Calculated properties

Calculations on the Σ7 (21-30) twin boundary in WC-type TaN with DFT (r2SCAN) (remark: not checked against measurements; may include another fault beside the boundary; a lower structure may exist) yield a grain boundary energy of 2.008 J/m² and an excess volume per area of 0.55 Å.

With DFT (r2SCAN), we obtain for the asymmetric 22.6° grain boundary (13 -11 3)/(7 13 -9) (Σ13) in fluorite CoSi2 (remark: not checked against measurements) a grain boundary energy of 1.11 J/m².